Calculated properties

Within RPBE//rev-vdW-DF2, the reaction of CoH(PF3)4(g) with 4 SiH3Cl(g) to give CoSi2(s), 4 PF3(g), 2 SiCl2(g) and 13/2 H2(g) (remark: this method missed its lab check, putting depositions too far uphill) is found to have an electronic reaction energy of 2.74 eV, a reaction free energy with each gas at 1 bar (200 °C) of -2.60 eV, a reaction free energy with each gas at 1 bar (300 °C) of -3.59 eV and a reaction free energy with each gas at 1 bar (400 °C) of -4.58 eV. Within HSE, Ga on Si's site next to Sn on Si's site in α-quartz SiO2 [P3221] (in its lowest form at each charge) (remark: the supercell may bias an open shell's anisotropy; not checked against measurements) is found to have a lowest principal value of the elastic dipole (positive if it expands the crystal) (charge 0) of 0.7 eV, a middle principal value of the elastic dipole (positive if it expands the crystal) (charge 0) of 1.6 eV and a highest principal value of the elastic dipole (positive if it expands the crystal) (charge 0) of 8.6 eV. An O atom (neighbours Ga at 1.88 Å (which has 5 O), Ga at 2.00 Å (5 O), In at 2.17 Å (6 O)) in amorphous InGaZnO_x (In/Ga/Zn molar ratio 3/1/1) (non-defective cell, melt-quench realization 5) was studied in LAK ΔSCF on r2SCAN geometries (remark: not checked against measurements; a learned potential made the glass), where its core-level O 1s binding-energy shift (relative to its element's mean in the defect-free film) equals -0.01 eV. Re migration by the vacancy mechanism in Ni2Al3 [P-3m1] (on Ni's site, paired with a vacancy of Ni, rich limits set by the pure elements or spontaneous vacancies, ignoring other compounds) was studied in RPBE on r2SCAN geometries (remark: the same calculation in r2SCAN missed its lab check; diffusion in real samples may be far faster), where its activation energy of diffusion with equilibrium vacancies (Ni-rich) equals 4.10 eV and its activation energy of diffusion with equilibrium vacancies (Al-rich) equals 2.62 eV. Migration of the Ag interstitial in Hf [P6_3/mmc] was studied in RPBE on r2SCAN geometries (remark: the same calculation in r2SCAN missed its lab check), where its energy of the highest saddle above the substitutional guest equals 3.25 eV. N2H4 adsorbed on Mo(110) precovered with 1.1 PhMe per nm² (1.75 nm² cell) was studied in rev-vdW-DF2 (remark: this method missed its lab check on clean surfaces; the clean surface's cell may differ in width), where its change in adsorption energy from the clean surface (positive if weaker) equals 0.21 eV. CF2/a-Al2O3, clean amorphous surface (coverage 0.90 per nm², reacted: split into CF (on Al and O) and F (on Al), 1 C-F bond opened) was studied in HSE06-D3//r2SCAN+rVV10 (remark: not checked against measurements; one small patch, and a learned potential made the glass; other products may be lower), where its reactive adsorption energy from the gas (negative if exothermic) equals -3.57 eV. Within r2SCAN-D4/SMD//B3LYP-D4, Si-O bond breaking by H2O in the water-solvated Si(OSiH3)F2-OSiH3 cluster model of SiO2 (without additional explicit water molecules, etchant 1 mol L⁻¹, direct path (no adduct)) (remark: this method missed its lab check) is found to have a Gibbs energy barrier at 25 °C (largest rise from the reactants or any minimum reached first) of 117.3 kJ/mol and a log10 of the Eyring rate per bond in s⁻¹ (25 °C, in pure water) of -7.8. Within HSE06-D3(BJ)//r2SCAN+rVV10, the etch step (*N)2(*NH)Si(OH) + HF(g) + NH3(g) → (*N)2SiF(OH)···*NH2 + NH3(g) (HF adding across the Si-N back bond (to *NH), with NH3 as the proton's relay) on β-Si3N4(0001) with surface group densities of 6.0 nm⁻² for OH and 6.0 nm⁻² for NH (supercell cross-section 1.50 nm²) (remark: not checked against measurements; the surface is metastable, as it has a lower form) is found to have a reaction energy (from the separated reactants to the separated products) of 0.51 eV, a reaction energy (from the separated reactants to the adsorbed products, before desorption) of -0.18 eV and a desorption energy of the gaseous product of 0.69 eV. The Ge_Si–N_i center in Si (net magnetization 0 μB (q = +1), 1 μB (q = 0)) was studied in DD-r2SCAN (remark: such barriers missed their lab check, and real ones can be far lower), where its classical capture barrier from the configuration-coordinate curves (hole capture at charge 0) equals 0.36 eV and its Marcus capture barrier (hole capture at charge 0) equals 0.15 eV. Within HSE, S on P's site next to a vacancy of Ga in zinc-blende GaP [F-43m] (charge 0, spin 1, about C3v symmetry, nucleus: Ga with 4 P at 2.36 Å, 4.59 Å from the atom with the most spin, mean of 6 alike) (remark: the isotropic part lacks core polarization) is found to have an isotropic ⁶⁹Ga hyperfine coupling a of -4.42 MHz and an axial ⁶⁹Ga hyperfine coupling b (A∥ = a + 2b) of -0.12 MHz. Within r²SCAN, the Cl_Se–O_Se center in 2H-WSe2 (2H, expt. lattice constants, q = 0, Cs defect symmetry) is found to have a mean distance from O to 3 W neighbours (for the defect's O, 72-site cell, one k-point) of 2.052 Å, a mean distance from Cl to 2 W neighbours (for the defect's Cl, 72-site cell, one k-point) of 2.503 Å and a net spin moment of 1 μB. Within r2SCAN+rVV10, free-standing monolayer h-BN with a four-atom hole (one N and its three neighbours) whose 6 rim atoms are O-substituted, plus one adsorbed Hf atom (remark: this method missed its lab check) is found to have a binding energy (at its deepest site, against the free atom, positive if bound) of 1.43 eV, an energy relative to the free atom (at the transition state for passing through) of -0.94 eV, an energy relative to bulk Hf (at its deepest site) of 5.26 eV, an energy relative to bulk Hf (at the transition state for passing through) of 5.74 eV, an energy relative to an adatom on the pristine sheet (at its deepest site) of -0.56 eV and an energy relative to an adatom on the pristine sheet (at the transition state for passing through) of -0.08 eV. Within ωB97M-V//ωB97X-D3(BJ), the gas-phase dissociation Hf(OMe)4(OMe2)⁺ (rearranged) → Hf(OMe)4 + Me2O⁺ (remark: not checked against measurements) is found to have a dissociation energy at 0 K of 2.21 eV. wurtzite BeO with Zn on 4.17% of the cation sites (stress-free, one quasi-random Be46Zn2O48 cell, lowest unconstrained path found for polarization reversal in 48 formula units) was studied in HSE06 on r2SCAN+rVV10 geometries (remark: not checked against measurements), where its switching barrier equals 51.3 meV per formula unit. Within r²SCAN, anion-doped polar o-ZrO2 with 3.12% of the anion sites occupied by N and 1.56% of the O sites vacant as charge compensation ((001) thin film, ε_biaxial = +2%, Zr32O61N2 supercell, coherent switching by interchange of the polar and spacer layers) (remark: not checked against measurements) is found to have a switching barrier of 22.9 meV per formula unit, an energy of the reversed state relative to the start, with the dopants left in place of 22.5 meV per formula unit and a spontaneous polarization (half the charge switched along c) of 39.3 μC/cm². The band of the scissor of CH2 bonded to C and N (mixed with the antisymmetric deformation of CH3 bonded to C; 3 modes per cell) at the reacting site after the step Ge-H* + Hf(NEtMe)4 → Ge-Hf(NEtMe)3* + HNEtMe on Ge(100)-(2×1):H with one H bonded to each Ge of every dimer (supercell cross-section 1.3 nm²) was studied in GGA-PBEsol (remark: not checked against measurements; the product may have lower forms), where its infrared intensity (per cell, field normal to the surface) equals 0.9 km/mol. Within PBEsol on HSE06 geometries, the v_B–H_i center in BN [F-43m] (charge +1, spin 3/2, about C3v symmetry, nucleus: N with 4 B at 1.56 to 1.57 Å, 2.41 Å from the atom with the most spin, mean of 6 alike) (remark: a state with opposed spins is lower; not HSE06's ground state; not a gapped ground state in this method) is found to have an isotropic ¹⁴N hyperfine coupling a of 1.86 MHz, an axial ¹⁴N hyperfine coupling b (A∥ = a + 2b) of 0.95 MHz, a quadrupole coupling eQVzz/h of ¹⁴N of 0.27 MHz and a net spin on the atom (in its Voronoi cell) of 0.052 electrons. a single Ga dopant replacing a host atom 4.4 Å under the Ru(10-11) surface was studied in RPBE on rescaled rev-vdW-DF2 geometries (remark: the same calculation in rev-vdW-DF2 missed its lab check on pure metals), where its substitution energy (Ga taken from gaseous GaH3 minus 3/2 H2, Ru returned to solid Ru) equals -1.20 eV. Within r²SCAN, an O atom (bonded to 1 In, 1 Ga and 2 Zn; 3.19 Å from the defect) at interstitial H (charge -1; as H on metal; nearest metals Zn at 1.7 Å, Zn at 1.8 Å, Zn at 1.9 Å, Zn at 2.4 Å and Ga at 3.1 Å) in amorphous InGaZnO_x (In/Ga/Zn molar ratio 1/3/6) (remark: not checked against measurements; a learned potential made the glass; usually not the lowest form at this charge; includes a lasting rearrangement of the glass; without the cell's charged background, about 0.2 eV higher per unit of positive charge; with the core hole its sign may differ) is found to have an initial-state O 1s binding-energy shift (relative to its element's mean in the defect-free film) of 0.49 eV and an initial-state O 1s binding-energy shift (relative to the same atom without the defect) of -0.08 eV. Interstitial F in zinc-blende AlAs [F-43m] (charge -1, no free-carrier scattering, 1e20 defects/cm³) was studied in r2SCAN + T-matrix and Boltzmann transport (remark: this method missed its lab check on dopants that give free carriers; the defect's scattering is probably a little low), where its mean phonon-defect scattering rate (0.5 THz) equals 0.017 ns⁻¹, its mean phonon-defect scattering rate (1 THz) equals 0.30 ns⁻¹, its mean phonon-defect scattering rate (1.5 THz) equals 1.9 ns⁻¹, its mean phonon-defect scattering rate (2 THz) equals 11 ns⁻¹, its mean phonon-defect scattering rate (3 THz) equals 59 ns⁻¹ and its mean phonon-defect scattering rate (4 THz) equals 52 ns⁻¹. The I_i defect in TiAl3 [I4/mmm] (ground-state site, kick-out geometry with I on the Al site, I neighbors: 4 Ti and 8 Al, matrix Al shifted off-lattice) was studied in r²SCAN (remark: rough, from a coarse k-mesh), where its relaxation volume equals 31.1 Å³. Within r²SCAN, the F_O–P_Si center in hafnon (HfSiO4) (charge -4, C1 symmetry, atom: the defect's F, with 2 Hf and 4 O as neighbours) is found to have an on-site force constant (stiffest axis, with all other atoms held) of 13.6 eV/Å², an on-site force constant (middle axis, with all other atoms held) of 10.4 eV/Å² and an on-site force constant (softest axis, with all other atoms held) of 5.40 eV/Å². Within rev-vdW-DF2, an ordered monolayer of the carboxylic acid C11H5F17O2 (R-COOH → RCOO* + ½ H2, R = 1H,1H,2H,2H-perfluorodecyl) on bare WC(0001), ending in W (molecules packed at 2.73 per nm², 1 to a cell) (remark: not checked against measurements; a carboxylate has bent over, and binds through its carbon too) is found to have a reaction energy per molecule (from the uncoated surface and the gas, negative if favourable) of -2.47 eV and a reaction energy per area (from the uncoated surface and the gas, negative if favourable) of -6.7 eV/nm².